(0001)-oriented wurtzite Al0.67Sc0.33N between short-circuited titanium-terminated TiN(111) electrodes, 8 cation planes thick, ordered alloy with zigzag chains of the rarer cation, rock-salt TiN strained to fit the film, single domain, with Mg in place of all the outermost cations at its top interface, at the bottom electrode by r2SCAN+rVV10 (remark: this method missed its lab check; the electrode is strained by up to 5.6%; an interface reacted; includes any change in the interface's bonding) → n-type SBH difference between polarization states (away from minus toward the electrode) -1.21 eV, λ_eff of the electrode/film interface -0.049 Å
reactant complex of the gas-phase ligand exchange MoO2(acac)2 + Al(CH3)3 → MoO2(acac)(CH3) + Al(acac)(CH3)2, singlet; acac: acetylacetonate by ωB97X-V → length of the Mo–O bond that is cleaved in the reaction 1.96 Å, molybdenum-oxygen bond order from Mayer analysis for the bond that the reaction breaks 1.09, length of the Al–C bond that is cleaved in the reaction 1.99 Å, aluminum-carbon bond order from Mayer analysis for the bond that the reaction breaks 1.01, distance between the Mo and C atoms that become bonded in the reaction 4.10 Å, Mo–C Mayer BO (bond made in the reaction) 0.00
IrH(CO)4* → Ir(CO)4* + H* on Ir(111) precovered with 7.8 O/nm², supercell area of 1.03 nm² by harmonic transition-state theory on rev-vdW-DF2 (remark: this method missed its lab check on clean surfaces' barriers; the layer rearranges into a higher form than its reference, and a lower one may exist; may be too fast, as any rise to the separated fragments isn't counted) → log10 of the probability of reaction per impinging gas molecule at 300 °C, provided the layer does not block it 0.0
wurtzite AlN, nearest-neighbor Zn_Al–V_Al pair, charge -1, spin 3/2, about Cs symmetry, nucleus: Al with 4 N at 1.83 to 1.90 Å, 3.86 Å from the atom with the most spin, mean of 2 alike by DD-PBE0 on HSE06 geometries (remark: the isotropic part lacks core polarization) → isotropic ²⁷Al HFCC -7.68 MHz, ²⁷Al dipolar hyperfine coupling b (A_∥ = a_iso + 2b) 0.43 MHz
monoclinic HfO2, nearest-neighbor C_O–Sn_Hf pair, oxygen site having 3 hafnium neighbours, mean distance 2.08 Å, excess of spin-up over spin-down worth 1 μB at charge +3 and 0 μB at charge +2 by DD-r2SCAN (remark: it has rearranged away from the named sites; one charge is never the lowest (negative U); such barriers missed their lab check, and real ones can be far lower) → classical thermal barrier for electron capture from the 1D configuration-coordinate model, starting charge state +3 1.21 eV, non-radiative electron-capture barrier by Marcus theory, starting from charge state +3 1.24 eV
amorphous In-Ga-Zn-O (In:Ga:Zn = 3:2:1), Ga atom (bonded to 4 O and 1 H; to 6 O without the defect; 1.77 Å from the defect) at an O vacancy holding one H (charge -1; as H on metal; the missing O was bonded to 1 In, 2 Ga and 1 Zn; nearest metals Ga at 1.8 Å, In at 1.9 Å, Ga at 2.3 Å, Zn at 2.3 Å and Ga at 3.5 Å) by r2SCAN (remark: not checked against measurements; a learned potential made the glass; metals trap two of the electrons, and in HSE06 such forms are almost never as stable as charge +1; without the cell's charged background, about 0.2 eV higher per unit of positive charge; with the core hole its sign may differ) → Ga 1s binding energy shift without final-state effects, relative to the Ga average in the defect-free film 0.24 eV, initial-state gallium 1s core-electron binding energy minus that of the same atom without the defect 0.02 eV
monoclinic (P21/c) Hf0.5Zr0.5O2 with Al on 3.12% and Sc on 3.12% of cation sites and compensating vacancies on 1.56% of O sites, stress-free, Hf15Zr15AlScO63 SQS supercell, one configuration by HSE06 on r2SCAN+rVV10 geometries (remark: not checked against measurements) → highest occupied state relative to that of the ferroelectric Pca2_1 phase (anion alignment) 0.00 eV, anion-aligned conduction band edge, with the polar Pca21 phase's conduction band edge as zero 0.03 eV
beta-Si3N4 (space group P63/m), nearest-neighbor C_Si–Ge_Si pair, charge +1, spin 1/2, about C1 symmetry, nucleus: Si with 4 N at 1.72 to 1.73 Å, 1.72 Å from the atom with the most spin by r2SCAN on HSE06 geometries → net spin within the atom's Voronoi cell 0.007 electrons
anatase TiO2 (space group I41/amd), nearest-neighbor Mg_Ti–H_i pair, charge 0, spin 1/2, about Cs symmetry, nucleus: Ti with 6 O at 1.84 to 2.06 Å, 2.06 Å from the atom with the most spin, the higher in isotropic coupling's size of 2 such by HSE06 (remark: this charge is never the stable one) → local p-channel spin population (PAW-sphere projection) -0.003 electrons, atomic d spin population ρ_d (PAW sphere) -0.022 electrons
Si2CN4 (space group Aea2), Ti_C by r2SCAN with HSE06 band edges (remark: a charge may not be stable; a further charge may be stable; the carriers may be the host's own; this method missed its lab check) → highest stable defect charge state 2 e, lowest thermodynamically stable charge state -4 e
polar orthorhombic Hf0.5Zr0.5O2(001) thin film (space group Pca2_1) with silicon-terminated CoSi2(001) top and bottom electrodes shorted together, 8 cation planes thick, ordered alloy, fluorite-type CoSi2 strained to fit the film, abrupt single-domain model, polarization counted from cubic fluorite, with 1/2 O removed for each outermost cation at its top interface, polarized toward the top interface by r2SCAN+rVV10 (remark: not checked against measurements; the electrode is strained by up to 5.1%) → out-of-plane electric field E_z inside the film (negative if antiparallel to P) -1.1 MV/cm
trisilylamine adsorbed on bare bixbyite In2O3(111), undissociated, 0.56 molecules/nm² by r2SCAN+rVV10 (remark: at best metastable, as a reacted form is lower in r2SCAN+rVV10) → deformation energy of the substrate 0.31 eV, adsorbate distortion energy 1.65 eV, interaction term of the adsorption energy, with adsorbate and surface in their deformed geometries -3.38 eV, E_c^nl contribution to E_ads -0.54 eV
substitutional N on an O site with added H near the amorphous HfO2/amorphous In3GaZn2O8 interface, a-In3GaZn2O8 side of interface 1, d = 6.4 Å by r2SCAN (remark: one site in one model; one charge is only metastable; the glass itself may hold the carrier; the passivant doesn't stay bonded at the defect; includes a wider rearrangement of the stack; its depth differs with its charge; the same calculation in HSE06 missed its lab check) → Fermi level above the amorphous In3GaZn2O8 VBM at which charge states +6 and +4 have equal formation energy -0.15 eV, Fermi level above the amorphous In3GaZn2O8 VBM at which charge states +5 and +4 have equal formation energy -0.52 eV
amorphous indium gallium oxide with an atomic In:Ga ratio of 3:1, O atom (bonded to 3 Ga; to 4 Ga without the defect; 3.56 Å from the defect) at interstitial H (charge +1; as a hydroxyl; nearest metals Ga at 2.4 Å, In at 2.6 Å, In at 2.7 Å, In at 2.8 Å and In at 3.1 Å) by LAK on r2SCAN geometries (remark: such values missed their lab check; a learned potential made the glass) → ¹⁷O NMR quadrupolar coupling parameter C_Q 3.30 MHz
Ag at an Ni site in a-Ni50Ta50, mean across local environments, one per site by r2SCAN (remark: a learned potential made the glass) → Bader charge of Ag -0.78 e, volume assigned to silver by Bader partitioning of the charge density 16.9 Å^3, atomic magnetic moment of Ag 0 μ_B, distance between Ag and the closest atom 2.46 Å
zinc blende ZnS (space group F-43m), S_Zn, charge state +1, Cs symmetry, close to C2v by r2SCAN → interatomic distance d_S–S from the defect S, averaged over 2 adjacent S atoms (single-k-point calculation, 64-site supercell) 2.130 Å, total spin moment m_spin 1 μ_B
the aqueous cleavage of the Si-O bond of Si(OSiH3)F2-OSiH3 (a cluster model of SiO2) by water, no further explicit waters, etchant at 1 mol/L, an alternative to the lowest path found, associative path by LC-ωPBE-D3(BJ)/SMD//B3LYP-D4 (remark: this method missed its lab check) → free energy of activation ΔG_act (25 °C, max. rise from reactants or any prior minimum) 125.4 kJ/mol
WF6/Ge(111):Cl, with each top-layer Ge bonded to a single Cl, undissociated, 0.80 molecules/nm² by r2SCAN+rVV10 → adsorbate charge state from Bader charge analysis (net charge, electron gain negative) -0.02 e, shift in the local vacuum level above the surface upon adsorption 0.02 eV
aqueous oxidation of the Si-P bond of Si(OH)3-PH2 (a cluster model of phosphorus-doped silicon) by H2O2, multistep oxidation in 1 M etchant with 3 extra explicit solvent waters by PBE0-D3(BJ)/SMD//B3LYP-D4 (remark: this method missed its lab check; in ωB97M-V/SMD it lies below a neighboring minimum, so is no barrier from that side) → Gibbs free energy of the first transition state (Si-O bond formation and H transfer) relative to the separated reactants at 25 °C 69.3 kJ/mol
amorphous gallium zinc oxide with an atomic Ga:Zn ratio of 1:1, O atom (bonded to 2 Ga and 2 Zn; to 2 Ga and 1 Zn without the defect; 3.73 Å from the defect) at an O vacancy (charge +2; the missing O was bonded to 1 Ga and 3 Zn; nearest metals Ga at 2.1 Å, Zn at 2.7 Å, Zn at 2.8 Å, Zn at 2.9 Å and Ga at 3.2 Å) by r2SCAN (remark: not checked against measurements; a learned potential made the glass; includes a lasting rearrangement of the glass; without the cell's charged background, about 0.2 eV higher per unit of positive charge; with the core hole its sign may differ) → O 1s binding energy shift without final-state effects, relative to the O average in the defect-free film 0.80 eV, initial-state oxygen 1s core-electron binding energy minus that of the same atom without the defect 0.37 eV
F⁻-mediated splitting of Si(OH)3-N(CH3)SiH3 (SiCN model cluster) at its Si–N bond under aqueous conditions, explicit solvation by 3 further H2O, 1 mol dm⁻³ etchant, by an associative mechanism by PBE0-D3(BJ)/SMD//B3LYP-D4 (remark: this method missed its lab check) → G_rel of the reactant complex (RC) at 25 °C, with the infinitely separated reactants set to zero 11.8 kJ/mol, G_rel of the 1st TS (forming Si–F bond, 25 °C, zero at separated reactants) 53.4 kJ/mol, Gibbs free energy of the first intermediate (adduct) relative to the separated reactants at 25 °C 38.0 kJ/mol, free energy of the hydrogen-transfer transition state TS2 with respect to the isolated reactants at 25 °C 61.7 kJ/mol, relative Gibbs energy of the adduct INT2 (25 °C, separated reactants as zero) 52.6 kJ/mol, relative Gibbs energy of the third transition state (hydrogen transfer, 25 °C, separated reactants = 0) 54.8 kJ/mol
InAlP2 (P-4m2) with Si on 3.12% of the P sites (6.8×10²⁰ cm⁻³), ordered alloy, periodic array of neutral dopants, at the undoped r2SCAN lattice, no spin-orbit coupling by HSE06 on r2SCAN geometries (remark: not checked against measurements) → magnetic moment per dopant atom 1 μ_B, magnetic moment of the silicon atom 0.14 μ_B, magnetic moment on the atoms neighboring Si 0.12 μ_B
AlSb (aluminum antimonide) (space group F-43m), antimony monovacancy (V_Sb), +1 charge state, 1 × 10²⁰ defects per cm³, at 300 K within the relaxation time approximation, excluding scattering by free carriers by r2SCAN + T-matrix and Boltzmann transport (remark: this method missed its lab check on dopants that give free carriers; the defect's scattering is probably a little low; a lower structure may have been missed; this charge state may not be the stable one) → 50% accumulation frequency of the lattice thermal conductivity 0.82 THz, phonon MFP Λ at κ_cum/κ_L = 50% 490 nm
the reaction CH2C(O)CHC(O)O* → CH2C(O)CHCO* + O* on Rh(100) by RPBE//rev-vdW-DF2 (remark: not checked against measurements) → ΔE of reaction with adsorbates at infinite separation 0.00 eV